Formula & Space group & Case & Method & Remark & Result & measured \\
\hline
GaBNP & P3m1, trigonal & neutral B-on-Ga antisite defect, 36-atom supercell, referenced to the pure elements & SCAN+rVV10 & - & formation energy 0.9 eV & - \\
Mn$_{2}$NiCoCa$_{6}$O$_{12}$ & R32, rhombohedral & - & PBEsol+U & not the ground state & net magnetic moment 0.5 μB/atom & - \\
NbW2Mo5 & I4/mmm & neutral Mo-on-W antisite, 32-atom cell, from the pure elements & DFT-PBEsol & - & formation energy 0.0 eV & - \\
PtLa$_{2}$Si & P2$_{1}$/m, monoclinic & - & vdW-DF3-opt1 & - & formation energy -0.9 eV/atom & - \\
CuCoRu$_{2}$ & P$\bar{6}$m2, hexagonal & neutral Cu-on-Co antisite defect, supercell size: 36 atoms & DFT-PBEsol & - & density of states within about 0.4 eV of the Fermi level 1.143 states/eV per atom; spin polarisation near the Fermi level 8.15 %; largest spin moment on one atom 0.874 μB & - \\
ZrHf$_{4}$S$_{8}$Te$_{2}$ & - & substitutional P on the S site (site 2 of 4) in a sheet, 1-in-24 replacement & DFT (r2SCAN) & doubtful & substitution energy 2.1 eV & - \\
Nb$_{2}$Si(101) surface & I4/mcm, tetragonal & 9.8 Å slab & hybrid DFT (HSE06) & doubtful: it includes the strain energy of another functional's geometry & surface energy 2.6 J/m2 & - \\
Ni$_{6}$PtFe$_{2}$ & C2/m, monoclinic & - & MACE-MPA-0 (machine-learned potential) & - & bulk modulus 209 GPa & - \\
niobium(10$\bar{1}$0) surface & P6$_{3}$/mmc, hexagonal & 4.7 Å slab & hybrid DFT (HSE06) & - & calculated band gap 0.0 eV & bulk Nb (phase not stated): band gap 0 eV (a metal, no gap) \\
Co$_{3}$Ta$_{2}$Si(10$\bar{1}$0) surface & P6$_{3}$/mmc, hexagonal & 8.3 Å slab & DFT (r2SCAN) & - & work function 4.5 eV & - \\
Z-phase CrNbN & - & substitutional Co on the Cr site, 1-in-8 replacement & DFT (r2SCAN) & doubtful & density of states within about 0.4 eV of the Fermi level 0.401 states/eV per atom; spin polarisation near the Fermi level 0.78 %; net spin moment of the cell 3.585 μB; largest spin moment on one atom 1.725 μB & - \\
Fr3As & P63/mmc & (0001) surface, 5.7 Å film & v2-sregTM & - & density of states within about 0.2 eV of the Fermi level 1.015 states/eV per atom & - \\
Cd2HgTe3 & Cc & - & hybrid DFT (HSE06) & - & shortest distance between two atoms 2.840 Å & - \\
Mn$_{2}$Y$_{3}$Ge$_{7}$ & P2/m, monoclinic & - & HSE12 & - & density of states within about 0.4 eV of the Fermi level 0.389 states/eV per atom & - \\
Li2O & P42/mnm & (110) surface, 9.1 Å film & DFT (r2SCAN) & - & surface energy 0.8 J/m2 & - \\
monoclinic tungsten diphosphide & - & substitutional vanadium on the W site, dopant: V, 8.33% & hybrid DFT (HSE06) & - & density of states within about 0.4 eV of the Fermi level 0.261 states/eV per atom & - \\